Calculated properties

In4AlPAs4 in Imm2 by vdW-DF (remark: doubtful: it includes the strain energy of another functional's geometry) → formation energy -0.3 eV per atom
CaF2-type nickel disilicide by LDA (remark: doubtful: it includes the strain energy of another functional's geometry) → formation energy -0.4 eV per atom; vs expt.: formation enthalpy = -20.85 kcal/mol (298 K)
Ga2Sc2P3N in I4/mmm by MACE-MPA-0 (machine-learned potential) → formation energy -0.7 eV per atom
Li4S3O in P3m1 by MACE-MPA-0 (machine-learned potential) → formation energy -1.1 eV per atom
In2Ga3N5 in C2 by r²SCAN → formation energy -0.4 eV per atom
Ba4HgCdSn2 in R-3m by PBE → formation energy -0.6 eV per atom
HfVS4 in P2/m, atomically thin sheet, thickness 1 layer by PBE+D3(BJ) → formation energy -1.2 eV per atom
Co2NiSi6 in I4/mmm by PBE → formation energy -0.5 eV per atom
In3GaAl2As6 in Pm by r²SCAN → formation energy -0.5 eV per atom
PtCu in P-6m2 by PET-MAD-S 1.6 (machine-learned potential) → formation energy -0.2 eV per atom
Tl3GaAl4 in R-3m by MACE-MPA-0 (machine-learned potential) → formation energy 0.3 eV per atom
TiCoPtAl in Pmmm by WC (remark: doubtful: it includes the strain energy of another functional's geometry) → formation energy -0.7 eV per atom
WMoSi4 in C2/m by PBEsol (remark: doubtful: it includes the strain energy of another functional's geometry) → formation energy -0.5 eV per atom
Ge2SiN4 in P21/m by MACE-MPA-0+D3(BJ) (machine-learned potential) → formation energy -0.6 eV per atom
BiSbS3 in Pnma, atomically thin sheet, thickness 1 layer by PET-MAD-S 1.6+D3(BJ) (machine-learned potential) → formation energy -0.3 eV per atom
Ge7C in P-3m1 by PET-OMat-S (machine-learned potential) → formation energy 0.3 eV per atom
In2Al2P3As in Cm by PET-OMat-S (machine-learned potential) → formation energy -0.4 eV per atom
TiCoSi in Pnma by PBEsol (remark: doubtful: it includes the strain energy of another functional's geometry) → formation energy -0.9 eV per atom
CsCl-type LaHg in Pm-3m by PET-OMAD-S (machine-learned potential) → formation energy -0.7 eV per atom
Ti4C3N in R-3m by r²SCAN (remark: doubtful: it includes the strain energy of another functional's geometry) → formation energy -1.3 eV per atom
Al2In2BP5 in Cm by SevenNet-0 (machine-learned potential) → formation energy -0.3 eV per atom
Na4SiGeSO5 in Cm by SevenNet-l3i5 (machine-learned potential) → formation energy -1.8 eV per atom
germanium(IV) nitride (Ge3N4) in P31c by PBE (remark: doubtful: it includes the strain energy of another functional's geometry) → formation energy 0.0 eV per atom; vs expt.: Ge3N4 (phase not stated): formation enthalpy = -61.9 kJ/mol (298 K)
As2Sb2S3Te3 in C2/m by r²SCAN (remark: doubtful: it includes the strain energy of another functional's geometry) → formation energy -0.1 eV per atom